PBEsol on r²SCAN geometries run on initially bare TiN(100), after 5.6 exchanges per nm² of N for O, one impact of a neutral 25 eV Ar atom, incident along the normal, on a line that passes 1.02 Å from O at the top and 1.35 Å from Ti 0.2 Å below the top, slab at 0 K, at the moment of the greatest force on the projectile (remark: not checked against measurements; one trajectory, not a mean) finished: potential energy referenced to the undisturbed surface and a distant projectile = 11.28 eV
PBE0-D3(BJ)//ωB97X-D3(BJ) run on the gas-phase protolysis MoHCp(CO)3 + HI → MoCpI(CO)3 + H2 (remark: the same calculation in ωB97M-V missed its lab check on transition metals' reaction enthalpies) finished: ΔH of reaction at 298 K = -60.6 kJ/mol
DFT (PBEsol) run on diffusion of the N self-interstitial along the (0001) twin boundary in WC-type TaN (remark: not checked against measurements) finished: migration barrier along [11-20] = 2.02 eV, migration barrier along [-1100] = 2.02 eV, lowest-direction migration energy relative to bulk = -0.20 eV, migration barrier in the easiest direction minus the bulk's, plus the segregation energy = -0.08 eV
ωB97M-V//PBE0-D3(BJ) run on gas-phase reaction In(NMe2)3 → InH(NMe2)2 + MeN=CH2 (remark: not checked against measurements) finished: free energy change ΔG for the reaction at 500 K, 1 bar = -14 kJ/mol
rev-vdW-DF2 run on HCOOH(ads) → COOH(ads) + H(ads) on MeCp-covered Ir(211) (1.6 MeCp/nm²), lateral cell area: 1.82 nm² (remark: this method missed its lab check on clean surfaces' barriers; the clean surface's cell may differ in width; the clean surface's value is doubtful) finished: ΔE_a,app (covered − clean), with gas-phase reference states = 0.07 eV
DFT (PBEsol) run on atom of scandium replacing aluminum at the coincidence interface joining the (111) face of Al3Sc to the (0001) face of ruthenium, 1 antisite per 0.87 nm², 3:13 surface-cell coincidence, twist 16.1°, Ru strain 2.7% and 2.7% (remark: the same calculation in r2SCAN missed its lab check; an idealized interface, with no sites tried inside the Ru; the conductor would break within itself first) finished: Rice–Wang work-of-separation change per antisite atom with the antisite on the Ru fracture surface, negative if embrittling = -0.50 eV
RPBE on r²SCAN geometries run on substitutional Bi on the Ta site in amorphous Ta50N32O18, mean value over the sites sampled (remark: not checked against measurements; a learned potential made the glass; some hops end in hardly any well; some hops differ from the host atom's; only 2 sites gave a value; sites were chosen for an easy hop of the host's atom) finished: Q − Q_self for the vacancy hop, with Ta as the self-diffusing atom (barrier difference less binding) = -0.98 eV
r2SCAN meta-GGA run on grain-boundary Sn in bcc Mo (Σ5 (001) twist), solute coverage of 1.01 nm⁻² (remark: this method missed its lab check) finished: strongest-binding-site segregation energy, relative to the most stable site in bulk Mo (negative if bound) = -0.72 eV